Computed values

Nb2AsP (Imm2)
functional: DFT-PBE
remark: doubtful: it includes the strain energy of another functional's geometry
formation energy: -0.82 eV/atom

PdNiGe2 (Pmn21), (100) surface, 7.0 Å film
functional: DFT-PBEsol
nearest-neighbor distance averaged over all atoms: 2.361 Å
film thickness (nucleus to nucleus): 5.127 Å
shortest interatomic contact: 2.283 Å